First-principles data

MgZr9In2 in P4/mmm, neutral In vacancy, 24-atom cell by r2SCAN → density of states within about 0.4 eV of the Fermi level 1.053 states/eV per atom
D03 triiron aluminide, Pb atom occupying an Al lattice site, 12.5% Pb by TM → density of states within about 0.4 eV of the Fermi level 0.923 states/eV per atom, spin polarisation near the Fermi level -38.36 %, net spin moment of the cell 48.64 μB, largest spin moment on one atom 2.412 μB
V3Cr4 in R-3, Sn substituting for V, 1 in 12 by HISS (remark: doubtful: this method may have relaxed the cell to another structure than the given one) → density of states within about 0.4 eV of the Fermi level 0.427 states/eV per atom
Hf$_{3}$ZrC$_{4}$ in P4/mmm, no. 123, Ta atom occupying a Hf lattice site (site 1 of 2), 1 in 12 by r2SCAN+rVV10+SOC → density of states within about 0.4 eV of the Fermi level 0.136 states/eV per atom